Computed values

Ba2Pt6InSi (space group C2/m, #12)
functional: r²SCAN
interband ε2 at 3 eV: 13
interband ε2 at 5 eV: 4.8